| Formula | Symmetry | Functional | Remark | Calculated band gap [eV] |
|---|---|---|---|---|
| monoclinic Li3Ce2PaSe6 | No. 12 | HSE06 | - | 0.00 |
| Zr6CrAl2 | P-62m | r2SCAN | - | 0.00 |
| monoclinic ErMoB3 | No. 11 | r2SCAN | 4f levels left out | 0.00 |
| rhombohedral SrHgAl2Br8 | No. 148 | HSE06 | - | 3.72 |
| orthorhombic Fr2PuO3 | No. 36 | HSE06 | - | 3.15 |
| rhombohedral Tl2H2Te | No. 166 | HSE06 | - | 0.60 |
| rhombohedral Ca2PI | No. 166 | HSE06 | - | 2.35 |
| monoclinic Ta3WMo | No. 12 | r2SCAN | - | 0.00 |